Q: What does r2SCAN+rVV10 give for orthorhombic Cs<sub>4</sub>Cu<sub>2</sub>BiAs [Amm2]?
A: The valence-band separation E<sub>v1</sub> − E<sub>v2</sub> is 0.06 eV.

Task: estimate the r²SCAN result for Sr5Nb4O15 [P-3m1].
Answer: occupation n_4d per Nb atom 2.6, Nb 4d-band center vs. VBM (occupied states) -3.52 eV, occupation n_2p per O atom 5.0 and O 2p-band center vs. VBM (occupied states) -2.04 eV

Task: estimate the r²SCAN result for tetragonal Ir6TaSc [#123].
Answer: ε′(633 nm) 8.9 and imaginary part of the dielectric constant at a wavelength of 633 nm 22

Q: What does r²SCAN give for tetragonal NdCoGe<sub>3</sub> [I4mm]?
A: The C<sub>11</sub> is 191 GPa, the C<sub>12</sub> is 66.1 GPa, the C<sub>13</sub> is 64.2 GPa, the C<sub>33</sub> is 185 GPa, the C<sub>44</sub> is 51.6 GPa and the C<sub>66</sub> is 61.1 GPa.

Task: estimate the r2SCAN+U result for La2BiNiO6 [P21/c].
Answer: 5d-projected local density of states at the Fermi level per eV per lanthanum atom 0.008, 4f-projected local density of states at the Fermi level per eV per lanthanum atom 0.006, 6s-projected local density of states at the Fermi level per eV per bismuth atom 0.17, 6p-projected local density of states at the Fermi level per eV per bismuth atom 0.001, 3d-projected local density of states at the Fermi level per eV per nickel atom 0.031 and 2p-projected local density of states at the Fermi level per eV per oxygen atom 0.078

Task: estimate the r²SCAN result for tetragonal YRuAl<sub>5</sub> [P4/mmm] (remark: metallic, and in good metals electrons carry most of the heat).
Answer: ratio of bulk modulus to shear modulus 1.36, longitudinal wave speed c<sub>L</sub> 6.84 km/s, transverse wave speed c<sub>T</sub> 4.17 km/s, mean sound speed 4.60 km/s, Debye temperature θ<sub>D</sub> 522 K and glass limit of κ<sub>lat</sub> 1.2 W/m-K

Task: estimate the r2SCAN shifted to the HSE06 gap result for tetragonal NaSrRuO<sub>4</sub> [I4mm].
Answer: n<sub>o</sub>(589 nm) 2.92 and index of refraction for c-polarized light (589 nm) 2.57

Task: estimate the r2SCAN+U+rVV10 shifted to the HSE06 gap result for tetragonal K<sub>2</sub>MnCl<sub>5</sub> [I4mm].
Answer: n<sub>o</sub>(589 nm) 2.61 and index of refraction for c-polarized light (589 nm) 2.00